Calculated properties

crystal	space group	method	volume [Å3/atom]
Cu₂MgSiTe₄	No. 121	r²SCAN	28
SrGeO₄H₂	No. 122	r²SCAN	11
Ag₂CdSiTe₄	No. 121	r²SCAN	32
AgHg2BS4	Pmn21	r²SCAN	21
HfSe5	Cmcm	r²SCAN	27
lithium magnesium germanate	No. 31	r2SCANh	11
Ga2Al4O9	C2/m	r2SCANh	10
Sr₄CaSi₃	No. 140	r²SCAN	31